1. Pb$_4$Si$_4$Ge$_3$C$_5$ (Imm2, #44): LDA (remark: doubtful: it includes the strain energy of another functional's geometry) excess enthalpy over a mechanical mixture of Amm2 PbSiGe$_2$ and Amm2 PbSiC$_2$ 72.10 meV/atom